DFT results

- diffusion of the pair of substitutional Al and a vacancy on Ta sites along the Σ7 (21-30) twin boundary in WC-type TaN: PBEsol (remark: not checked against measurements; not relaxed in its magnetic state) minimum migration barrier over directions, relative to the bulk value 0.11 eV, migration barrier in the easiest direction minus the bulk's, plus the segregation energy -0.89 eV
- dissociation of adsorbed CH$_{3}$CH(CH$_{3}$)NC(CH$_{3}$)NC(CH$_{3}$)CH$_{3}$ into CH$_{3}$CH(CH$_{2}$)NC(CH$_{3}$)NC(CH$_{3}$)CH$_{3}$* and H* on Al-terminated NiAl(100): r2SCAN+rVV10//rev-vdW-DF2 (remark: the same calculation in rev-vdW-DF2 missed its lab check) activation energy from the adsorbed reactant 1.10 eV, transition-state energy referenced to the vapour-phase reactant -2.68 eV
- Al(CH$_{3}$CH(CH$_{2}$)CH$_{3}$)3/RuAl(100) (Al-terminated): detailed balance with unit sticking on optB88-vdW//rev-vdW-DF2 (remark: the same calculation in rev-vdW-DF2 missed its lab check on binding energies) log10 of the rate constant for desorption in s⁻¹ at 200 °C 0.9, log10 of the rate constant for desorption in s⁻¹ at 300 °C 4.1, log10 of the rate constant for desorption in s⁻¹ at 400 °C 6.3
- cubic Y2O3 (Ia-3), Si on Y's site, on the Y site with 6 O neighbours at a mean 2.28 Å, net spin 1 μB at charge 0 and 0 μB at charge -1, in a metastable form at charge 0: DD-r2SCAN (remark: it has rearranged away from the named sites; one charge is never the lowest (negative U); such barriers missed their lab check, and real ones can be far lower) electron capture barrier E$_{b}$ (classical, CCD, initial charge state q = 0) 0.09 eV, Marcus activation energy for electron capture by the defect in charge state 0 0.08 eV
- substitutional nitrogen (N_O) near the interface in an amorphous Al$_{2}$O$_{3}$-on-In$_{3}$GaZn$_{2}$O$_{8}$ stack, both layers amorphous, at a depth of 0.2 Å in amorphous Al$_{2}$O$_{3}$ from interface 1, 3-fold coordinated by Al: TASK (remark: one site in one model; not converged with the cell's size; the same calculation in HSE06 missed its lab check) effective correlation energy U_eff at charge state +1 0.23 eV
- Be-Ti co-doped wurtzite AlN with 4.17% Be and 4.17% Ti on the cation sites, zero stress, single Al$_{44}$Be$_{2}$Ti$_{2}$N$_{48}$ SQS, homogeneous polarization switching via the nonpolar h-BN-like phase: LDA (remark: the same calculation in r2SCAN+rVV10 missed its lab check; real films switch at far lower fields) ideal coercive field from the steepest point of the switching energy profile, forward 23.8 MV/cm, E$_{c}$,int from the path's maximum slope, backward direction 23.3 MV/cm
- zinc blende indium(III) phosphide (F-43m), substitutional Ge impurity at the P site, charge 0, spin 1/2, about C1 symmetry, nucleus: P with 4 In at 2.55 to 2.57 Å, 4.25 Å from the atom with the most spin: r2SCAN on HSE06 geometries (remark: sensitive to the k-mesh; the isotropic part lacks core polarization) ³¹P isotropic hyperfine interaction a$_{iso}$ 22.6 MHz, ³¹P dipolar HFC A$_{dip}$ (A∥ = A$_{iso}$ + 2A_dip) 16.7 MHz
- zinc-blende GaAs (F-43m), Mg on Ga's site next to a vacancy of As, charge 0, atom: Mg with 3 As at 2.60 to 2.64 Å and 1 Ga at 3.15 Å, part of the defect: r2SCAN ΔSCF (remark: such values missed their lab check, which had only other elements; one k-point can split like atoms by about 0.3 eV; the frozen core may make Mg's shifts 10 to 20% too large) Mg 2p core-level binding energy shift relative to substitutional Mg on the Ga site in charge state -1 1.06 eV, initial-state component of the Mg 2p XPS chemical shift, referenced to magnesium substituting for gallium in the -1 charge state 1.25 eV, Mg 2p XPS shift due to final-state effects (referenced to magnesium substituting for gallium in the -1 charge state) -0.19 eV
- pristine Ti(0001), surface Ti atom (bonded to H and 9 Ti; 0.1 Å below the adsorbate-free surface's top heavy atom) beside reacted EtOH (split into C2H5O (on Ti) and H (on Ti)), adsorbed at a surface density of 0.84 × 10¹⁴ per cm²: r2SCAN ΔSCF on r2SCAN+rVV10 geometries (remark: its lab check passed, but had no case like this; other products may be lower) BE(Ti 2p3/2) relative to the Fermi edge with single-line experimental calibration 453.60 eV, Ti 2p3/2 core-level shift with respect to the substrate line -0.12 eV, Ti 2p3/2 CLS in the initial-state approximation, relative to the substrate peak -0.03 eV, Ti 2p3/2 final-state shift vs. the substrate line -0.09 eV
- GaAl$_{3}$P$_{4}$ (P-43m), substitutional Ta impurity at the Al site, ordered phase of the alloy: r2SCAN (remark: the spin is unsure) unpaired electron count at charge +2 0.0, unpaired electron count at charge +1 1, unpaired electron count at charge 0 2, Ta site-projected magnetic moment inside the PAW augmentation sphere, defect charge +1 0.59 μB, Ta site-projected magnetic moment inside the PAW augmentation sphere, defect charge 0 1.14 μB
- Ge(111), with one H on each top Ge atom, etch step (*Ge)GeF3 + HF(g) + NH3(g) → *GeH + GeF4(g) + NH3(g) (HF breaking the last Ge-Ge back bond, with NH3 as the proton's relay; once the site has reacted with 2 HF), 1.25 nm² cell: r2SCAN+rVV10 (remark: its k-points omit Γ, so the gap may be too wide) calculated electronic gap of the starting thin slab model, counting surface states 1.48 eV
- O at the asymmetric 104° grain boundary (2 -3 5)/(-1 0 -1) in MnP-type NiSi, lowest configuration found in the search, areal density 3.16 solute atoms/nm²: RPBE (remark: not checked against measurements; the solute changed the boundary's structure; may depend on the cell's size) segregation energy averaged over the solute atoms (from the most favourable site in bulk NiSi, negative for binding) -2.54 eV
- bare β-Ga2O3(010), reaction Ga* + 3 HCl(g) + THF(g) → Ga vacancy holding 3 H + GaCl3(THF)(g) at a top Ga atom (originally bonded to 3 O), 1.37 nm² cell: HSE06-D3(BJ)//r2SCAN+rVV10 (remark: not checked against measurements; the surface is metastable, as it has a lower form) overall reaction energy per atom removed -5.17 eV
- amorphous phase of In-Ga-Zn-O with 2:1:1 cation stoichiometry, In atom (neighbours O at 2.14, 2.15, 2.26 and 2.32 Å; H at 1.73 Å; nearest metal Zn at 3.08 Å; 1.73 Å from the defect) at an O vacancy with one H 2.9 Å away (charge -1; as H on metal; the missing O was bonded to 2 In, 1 Ga and 1 Zn; the metals nearest to the vacant site are Ga at 1.6 Å, In at 1.9 Å, Zn at 2.3 Å, In at 2.3 Å and Zn at 3.0 Å): r2SCAN (remark: such values missed their lab check, which had only other elements; a learned potential made the glass; it may ionize in a larger cell; metals trap two of the electrons, and in HSE06 such forms are almost never as stable as charge +1) C_Q(¹¹⁵In) -420 MHz, quadrupolar asymmetry parameter η$_{Q}$ 0.19
- non-crystalline In-Zn oxide of metal composition In:Zn = 1:3, Zn atom (bonded to 4 O; 3.91 Å from the defect) at an O vacancy holding one H (charge -1; as H on metal; the missing O was bonded to 1 In and 3 Zn; nearest metals In at 1.7 Å, Zn at 1.9 Å, Zn at 2.0 Å, Zn at 2.2 Å and Zn at 3.1 Å): r2SCAN (remark: not checked against measurements; a learned potential made the glass; it may ionize in a larger cell; metals trap two of the electrons, and in HSE06 such forms are almost never as stable as charge +1; without the cell's charged background, about 0.2 eV higher per unit of positive charge; with the core hole its sign may differ) Zn 1s binding energy shift in the initial-state approximation, relative to the Zn mean in the pristine film -0.37 eV, change in the atom's initial-state Zn 1s binding energy on introducing the defect -0.03 eV
- Y,Nb co-doped antipolar orthorhombic Pbca ZrO$_{2}$ with 6.25% Y and 6.25% Nb on the cation sites, polar-phase (001) in-plane lattice, ε$_{∥}$ = +2%, this phase in its lowest-energy epitaxial orientation, single quasirandom Zr$_{28}$Y$_{2}$Nb$_{2}$O$_{64}$ supercell: r2SCAN+rVV10 ECN of Y 6.9, mean Y bond length 2.284 angstrom, ECN of Zr 6.7, mean Zr bond length 2.162 angstrom, ECN of Nb 6.6, mean Nb bond length 2.062 angstrom
- H$_{2}$O$_{2}$ oxidation of the Si–H bond in Si(OSiH$_{3}$)$_{2}$(SiH$_{3}$)-H in water in the presence of NH$_{3}$ (cluster model of native oxide on Si), stepwise oxidation by 1 molar preassociated etchant with 3 added explicit waters: ωB97M-V/C-PCM//B3LYP-D4 (remark: this method missed its lab check; probably too high, as this functional overestimates saddles with a long O-O bond) G(TS2) − G(separated reactants) for H–O bond making, Si–H and O–O bond breaking and H transfer at 25 °C 89.4 kJ mol⁻¹
- iridium (Fm-3m), freestanding [100]-oriented nanowire, 2.04 nm in diameter,, 88 atoms per unit cell, T = 300 K, transport along the wire axis, projected onto atomic spheres: r2SCAN relative contribution of under-coordinated atoms to the ballistic conductance 50.0 %
- H-covered 4H-SiC(0001) face (H:Si = 1:1 in the top layer) after 3.1 H per nm² are replaced by Br, simulation cell with a 0.98 nm² cross-section parallel to the surface: r2SCAN+rVV10 (remark: from a provisional projection; on the hexagonally stacked one of this polytype's two terraces) initial-state average ICOHP of the back bonds to C left unbroken, for surface Si that gains 1 added Br neighbours -7.02 eV, back-bond strength as mean ICOHP after modification, intact Si–C bonds of surface Si bonded to 1 added Br -7.17 eV
- a regular Si-Si bond with added Cl near the interface of SiO2 on Si0.75Ge0.25(001) strained to Si, 1.6 Å into the Si0.75Ge0.25 from interface 1: r2SCAN (remark: one site in one model; shallow levels aren't counted; the passivant doesn't stay bonded at the defect; the defect moves or rebonds away from this site; its depth differs with its charge) stable charge state q at E$_{F}$ = E$_{V}$ (Si$_{0.75}$Ge$_{0.25}$) 0.00 e, favored charge state under n-type-limit conditions, E$_{F}$ = E$_{C}$ of Si$_{0.75}$Ge$_{0.25}$ -1 e
- AlH(acac) adsorbed on Al/Cu-terminated η2-CuAl(001) (axes b < c < a), acac: acetylacetonate: r2SCAN+rVV10//rev-vdW-DF2 (remark: the same calculation in rev-vdW-DF2 missed its lab check) formation energy relative to Al(s), CH$_{4}$(g), H$_{2}$O(g) and H$_{2}$(g) 2.34 eV
- B4 zinc(II) oxide, pair made of a substitutional Ag impurity at the Zn site and a vacancy on the Zn sublattice, total magnetization (μB): 0 for q = -1, 1 for q = -2: HSE06 + one-dimensional multiphonon theory (remark: other routes probably dominate; depends on where the coupling is taken; such values missed their lab check badly, and real capture can be far faster) σ$_{p}$(T = 300 K) for direct multiphonon capture of a hole at a defect of charge -2 1.3e-15 cm², σ$_{p}$(T = 150 K) for direct multiphonon capture of a hole at a defect of charge -2 1e-15 cm², σ$_{p}$(T = 450 K) for direct multiphonon capture of a hole at a defect of charge -2 2.2e-15 cm², nonradiative hole capture coefficient at 300 K, direct multiphonon emission, for a centre initially in charge state -2 1.2e-08 cm³/s, activation energy of the hole capture cross section near 300 K for charge state -2 0.02 eV
- wurtzite aluminium nitride (P6$_{3}$mc), pair made of a substitutional Mg impurity at the Al site and a substitutional Ti impurity at the Al site, charge -1, spin 1/2, about Cs symmetry, nucleus: Ti with 4 N at 1.90 to 2.09 Å, part of the defect and with the most spin: HSE06 (remark: not checked against measurements) nuclear quadrupole coupling constant C$_{Q}$ of ⁴⁷Ti 30.0 MHz, electric field gradient asymmetry parameter 0.72
- a free-standing (-111) film of 6 cation layers cut from monoclinic (P21/c) Hf0.5Zr0.5O2, Hf and Zr in alternate planes, 2×1 cell, bare, doped with 2 Y for Hf and 1 O vacancy per 88 Å² cell, dopants in the outermost cation layer: one-shot HSE06 on r2SCAN+rVV10 orbitals and geometries (remark: the same calculation in r2SCAN+rVV10 missed its lab check) ΔE$_{seg}$ of Y from the middle of the slab (favorable if < 0) -1.100 eV per Y